Computed values

According to r2SCAN+U, MnSc2TeO8 in #65 has a shear modulus of 99.0 GPa, a Young's modulus of 253 GPa, a Poisson ratio of 0.28, a density of 4.92 g/cm³, a hydrostatic bulk modulus of 182 GPa and a universal anisotropy index of 2.0.
At the DFT-r2SCAN level, Sc3CuIn3Si2 in #189 shows a states at the Fermi level per eV per atom of its element (Sc 3d) of 0.85, a states at the Fermi level per eV per atom of its element (Cu 3d) of 0.14, a states at the Fermi level per eV per atom of its element (In 5s) of 0.062, a states at the Fermi level per eV per atom of its element (In 5p) of 0.21 and a states at the Fermi level per eV per atom of its element (Si 3p) of 0.23.
According to DFT-r2SCAN, Y2Rh3Ge in #166 has an interband ε2 (0.5 eV) of 40, an interband ε2 (0.75 eV) of 44, an interband ε2 (1 eV) of 35, an interband ε2 (1.25 eV) of 34, an interband ε2 (1.5 eV) of 31 and an interband ε2 (2 eV) of 24.
At the r2SCAN+rVV10 level, C8H12FNO4S in #2 shows a volume of 8.8 Å³/atom.
According to DFT-r2SCAN, La4AgC in #15 has an interband ε2 (0.5 eV) of 75, an interband ε2 (0.75 eV) of 50, an interband ε2 (1 eV) of 34, an interband ε2 (1.25 eV) of 27, an interband ε2 (1.5 eV) of 21 and an interband ε2 (2 eV) of 14.
At the DFT-r2SCAN level, Ta7Nb2Rh2 in P-1 shows a mean Bader basin volume (Ta) of 16.7 Å³, a mean Bader basin volume (Nb) of 15.9 Å³ and a mean Bader basin volume (Rh) of 19.8 Å³.
According to DFT-r2SCAN, Sc5ZrPd4 in #123 has an electrons per atom (filled shells, Sc 3d) of 1.7, a band centre from the Fermi level (filled shells, Sc 3d) of -2.09 eV, an electrons per atom (filled shells, Zr 4d) of 3.3, a band centre from the Fermi level (filled shells, Zr 4d) of -1.00 eV, an electrons per atom (filled shells, Pd 4d) of 9.3 and a band centre from the Fermi level (filled shells, Pd 4d) of -3.70 eV.
At the DFT-r2SCAN level, La2Ni4RhSb3 in P-4m2 shows a field gradient Vzz (La) of -0.94 ×10²¹ V/m², a field gradient's asymmetry (La) of 0.41, a quadrupole coupling size (La) of 4.70 MHz, a highest NQR line (La) of 0.989 MHz, a field gradient Vzz (Rh) of 2.76 ×10²¹ V/m² and a field gradient's asymmetry (Rh) of 0.00.
At the DFT-r2SCAN level, zinc diselenite (ZnSe2O5) in #15 shows an electron mass (along b) of 0.89 m_e, an electron mass (along [10−1]) of 1.6 m_e and an electron mass (at 19° from [101]) of 6.0 m_e.
At the DFT-r2SCAN level, LaMg10Ag2 in #69 shows a wavelength (dip in reflectance) of 480 nm and a reflectance (dip in reflectance) of 67 %.
According to DFT-r2SCAN, Zr5NbZn4 in #123 has a plasma frequency of 3.34 eV, a rms Fermi velocity of 3.45 ×10⁵ m/s, a resistivity times mean free path of 16.1 ×10⁻¹⁶ Ω m², a lowest plasma frequency of 2.03 eV, a highest plasma frequency of 3.83 eV and a resistivity times mean free path along best axis of 12.6 ×10⁻¹⁶ Ω m².
According to DFT-r2SCAN, Y3RuGa3Si2 in #189 has an energy of formation of -0.75 eV/atom.
At the DFT-r2SCAN level, La2RhIn in #62 shows an interband ε2 (0.5 eV) of 69, an interband ε2 (0.75 eV) of 46, an interband ε2 (1 eV) of 31, an interband ε2 (1.25 eV) of 21, an interband ε2 (1.5 eV) of 18 and an interband ε2 (2 eV) of 16.
At the r2SCAN+SOC level, ordered Ba0.5Ca0.5OHCl in #156 shows a valence spin splitting of 59 meV and a conduction spin splitting of 0.00 meV.
According to DFT-r2SCAN, LaSc2S3 in #164 has a band centre from the Fermi level (filled shells, S 3p) of -5.21 eV.
At the DFT-r2SCAN level, Sc3N2S in #194 shows a wavelength (dip in reflectance) of 510 nm and a reflectance (dip in reflectance) of 13 %.